| Crystal | System | Method | Remark | ¹¹⁵In NQCC (C_Q) [MHz] | EFG asymmetry parameter η |
|---|---|---|---|---|---|
| a-InGaZnO (In:Ga:Zn = 4:1:1) | In atom (neighbours O at 2.07, 2.15, 2.18 and 2.19 Å; H at 1.82 Å; nearest metal Zn at 2.88 Å; 1.82 Å from the defect) at an O vacancy holding one H (charge -1; as H on metal; the missing O was bonded to 3 In; nearest metals In at 1.4 Å, In at 2.2 Å, In at 2.6 Å, In at 3.6 Å and Ga at 3.8 Å) | r2SCAN meta-GGA | such values missed their lab check, which had only other elements; a learned potential made the glass; metals trap two of the electrons, and in HSE06 such forms are almost never as stable as charge +1; includes a lasting rearrangement of the glass | 346 | 0.28 |